First-principles data

Task: estimate the HSE12 result for BaSrCrTaO6 [F-43m] (remark: not the ground state).
Answer: lowest optical phonon at the zone centre (negative if imaginary) 90.48 cm⁻¹

Q: What does evGW0@r²SCAN give for ordered AlP0.5Sb0.5 [Cm, No. 8] (lattice parameters set to Ga2PSb values)?
A: The calculated band gap is 1.64 eV.

Q: What does HSE06 give for CdZn5S5Se [P3m1]?
A: The calculated band gap is 2.41 eV.

Q: What does r²SCAN+SOC give for ordered Zn0.25Cd0.5Hg0.25Se [Cm, No. 8]?
A: The calculated band gap is 0.58 eV.

Task: estimate the SevenNet-l3i5 (machine-learned potential) result for Ga2CuAuSe4 [I-4, No. 82].
Answer: bulk modulus 57 GPa

Q: What does r2SCAN give for ordered Mg0.25Hg0.5Zn0.25Se [R3m, No. 160] (+0.8% uniaxial strain parallel to [0001])?
A: The volume is 27.0 Å³/atom.

Task: estimate the PBEsol result for Au3LiNa2C6 [R32, No. 155].
Answer: formation energy 0.34 eV/atom

Q: What does PBEsol give for chalcopyrite SnMgAs2?
A: The formation energy is -0.27 eV/atom.

Q: What does AM05 give for n = 3 Ruddlesden–Popper Ti3Sr4O10 ((001)-plane biaxial strain: -0.5%)?
A: The volume is 12.5 Å³/atom.

Task: estimate the HSE06 result for germanium disulfide [I-42d, No. 122] ((001)-plane biaxial strain: +1.5%).
Answer: calculated smallest direct gap 3.877 eV, energy relative to the unstrained cell 0.686 meV/atom and mean in-plane stress, positive in tension 0.298 GPa

Q: What does MS0 give for ZrHfN2O [I4mm, No. 107] (remark: doubtful)?
A: The hole mass (harmonic mean over directions) is 0.704 m_e.

Q: What does PBEsol give for Ga4B2As3Sb3 [P3m1, No. 156]?
A: The elastic constant C44 is 34.86 GPa, the Poisson's ratio (Hill average) is 0.290, the Vickers hardness (empirical estimate) is 4.909 GPa, the longitudinal speed of sound in a polycrystal is 4.464 km/s, the transverse speed of sound in a polycrystal is 2.429 km/s and the elastic Debye temperature is 286.3 K.

Q: What does PET-MAD-S 1.6 (machine-learned potential) give for Ti2Ta2CN [P-3m1, No. 164]?
A: The lowest optical phonon at the zone centre (negative if imaginary) is 75.21 cm⁻¹.

Task: estimate the r2SCAN result for TaZrVO6 [P42nm, No. 102] (remark: doubtful).
Answer: largest spin moment on one atom 1.635 μB

Task: estimate the PBEsol result for Ba2P [I4/mmm, No. 139] (lattice parameters set to Ba2As values).
Answer: mean distance to the nearest neighbour 3.302 Å and mean distance from the P site to its 9 nearest neighbours 3.467 Å

Task: estimate the HSE06 result for TiTaGe2 [P2/m, No. 10].
Answer: volume 16.3 Å³/atom

Task: estimate the PET-OMat-S (machine-learned potential) result for SnGe3Si2N8 [R-3m].
Answer: volume 10.2 Å³/atom

Q: What does HSE06 give for ordered In0.5Al0.5As0.25Sb0.75 [R3m, No. 160]?
A: The formation energy is -0.27 eV/atom.

Q: What does vdW-DF-cx give for Sr2AgSn3 [Cm]?
A: The density of states within about 0.2 eV of the Fermi level is 0.512 states/eV per atom.

Task: estimate the r2SCAN result for Al3MnTiZrHf [P3m1, No. 156] (remark: doubtful).
Answer: density 6.156 g/cm³, mean distance to the nearest neighbour 2.682 Å, lattice constant a 5.237 Å, lattice constant c 5.150 Å, mean distance from Hf to its 15 nearest neighbours 3.107 Å and mean distance from Zr to its 15 nearest neighbours 3.107 Å

Task: estimate the r²SCAN+rVV10 result for MoHfS3Te [P3m1, No. 156].
Answer: formation energy -1.13 eV/atom

Q: What does r2SCAN give for AuNa3Se2 [R-3c, No. 167] (lattice parameters set to Na3AuS2 values)?
A: The lowest optical phonon at the zone centre (negative if imaginary) is 50.36 cm⁻¹, the mean electronic relative permittivity is 4.715, the long-wavelength refractive index (mean over directions) is 2.171 and the birefringence (extraordinary less ordinary index) is 0.542.

Task: estimate the PBEsol result for TiSrSb [I4/mmm, No. 139] (lattice parameters set to SrScSb values).
Answer: density of states within about 0.2 eV of the Fermi level 1.080 states/eV per atom, spin polarisation near the Fermi level 17.78 % and largest spin moment on one atom 1.233 μB

Q: What does r2SCAN give for CdPb5Se6 [C2/m, No. 12]?
A: The volume is 28.4 Å³/atom.

Q: What does r2SCAN give for VMg2O3 [Immm, No. 71]?
A: The magnetic moment is 0.00 μB/atom.

Q: What does r²SCAN+rVV10 give for ordered In0.25Ga0.75As0.75P0.25 [Pm, No. 6]?
A: The formation energy is -0.41 eV/atom.

Q: What does BEEF-vdW give for Al5N2P3 [R3m]?
A: The lowest optical phonon at the zone centre (negative if imaginary) is 78.97 cm⁻¹.

Task: estimate the PBEsol result for AgV [Pmma, No. 51].
Answer: bulk modulus 162 GPa

Task: estimate the HSE06+D3(BJ) result for TiHf2O6 [P-3m1, No. 164].
Answer: lowest optical phonon at the zone centre (negative if imaginary) -218.5 cm⁻¹

Task: estimate the HISS result for InCoO4 [P21/c, No. 14].
Answer: largest spin moment on one atom 0.779 μB

Q: What does PBEsol give for 3C-silicon carbide (strained +0.75% in shear between [110] and [001])?
A: The static dielectric constant is 10.4.
When unstrained SiC (3C, F-43m) is measured, the static permittivity is 10.

Q: What does HSE03 give for AuCs4RbP2 [R-3m, No. 166]?
A: The elastic constant C13 is 5.17 GPa, the elastic constant C33 is 43.04 GPa, the elastic constant C44 is 3.83 GPa, the Poisson's ratio (Hill average) is 0.336, the longitudinal speed of sound in a polycrystal is 2.275 km/s and the transverse speed of sound in a polycrystal is 1.130 km/s.